Simulation summary

With r2SCAN's bands with HSE06's correction to the gap (with spin-orbit coupling), we obtain for Te3 Th1 Tl2 [C2/m, #12] (temperature: 300, doping: 20) a computed Eg with SOC (negative values indicate band overlap) of 1.56 eV.